Simulation summary

HSE06 gives the (100) surface of RuRh2Pt (space group I4/mmm) (7.6 Å film) (remark: doubtful: it includes the strain energy of another functional's geometry) an E_surf of 2.83 J/m^2.
PET-OMat-S (machine-learned potential) gives the (001) surface plane of scheelite-type MoEuO₄ (8.6 Å thick) an E_surf of 0.33 J/m^2.